First-principles data

| Formula | Space group | Case | Functional | Result | lab value |
|---|---|---|---|---|---|
| rhombohedral Br6 Cu2 Re1 | R-3 | nanosheet, layer count 2 | rev-vdW-DF2 | cleavage energy Ecl 0.3 J/m^2 | - |
| Zr3TaSe8 | P2/m | sheet, 1 layer | r2SCAN+rVV10 | work function Φ 5.1 eV | - |
| orthorhombic Co8 Nb2 Ni1 Ta1 | Pmm2 | substitutional Mn impurity at the Co site (site 4 of 8), 6.25% Mn substitution | DFT-PBE | density of states N(E) averaged over approximately EF ± 0.4 eV 0.908 states/eV per atom; spin polarisation in the vicinity of the Fermi level -21.22 %; largest atomic spin magnetic moment 1.856 Bohr magnetons | - |
| tetragonal Ce1 Cu1 Sb2 | P4/nmm | (100) surface, 4.3 Å thick | PET-OMat-S (machine-learned potential) | γ_surf 0.6 J/m^2 | - |
| alpha-cristobalite SiO2 | P4_32_12 | (001) surface, 7.0 Å thick | PBE+rVV10L | ionization potential 8.1 eV | SiO2 (amorphous): ionisation energy = 9.4 eV |
| tetragonal K1 La1 O6 Ti2 | I-42m | (100) surface, 5.5 Å thick | HSE03 | calculated energy gap 4.5 eV | - |
| LaYB4C4 | P4/m | - | PET-MAD-S 1.6 (machine-learned potential) | polycrystalline transverse sound velocity 4.420 km/s; ΘD (elastic) 656.3 K | - |
| GaAlN2 | P3m1 | neutral Al interstitial, under +2% of biaxial strain in the (0001) plane, 32-atom cell, from the pure elements | PET-MAD-S 1.6 (machine-learned potential) | formation energy E_f 5.7 eV | - |